First-principles data

formula	symmetry	system	functional	surface energy γ [J m-2]
indium gallium aluminum arsenide InGaAlAs$_3$	P6$_3$mc	(10$\bar{1}$0) face, t$_{film}$ = 10.6 Å	r²SCAN	0.6